First-principles data

ruthenium monoaluminide (Pm-3m, #221), [001] step on the (110) surface, unreconstructed, one layer high, from the vicinal (320) surface with terraces 10.5 Å wide, second lowest-energy edge termination in PBEsol at midway chemical potentials, whose least coordinated atom is Ru with 8 neighbours, with 0.5 fewer Al atoms per period than the crystal and its terraces would have, for the Al atom with 13 neighbours within 3.09 Å / PBEsol / outward displacement from the bulk position normal to the vicinal surface -0.15 angstrom / average bond length change relative to bulk -1.8 %
moly disilicide, [1-11] step on the (110) surface, C11b structure, unreconstructed, one layer high, from the vicinal (2 1 -1) surface with terraces 5.9 Å wide, second lowest-energy edge termination in PBEsol at midway chemical potentials, whose least coordinated atom is Si with 5 neighbours, with 1 more Si atom per period than the crystal and its terraces would have, for the Si atom with 9 neighbours within 3.13 Å / PBEsol / outward displacement from the bulk position normal to the vicinal surface 0.13 angstrom / average bond length change relative to bulk 1.3 %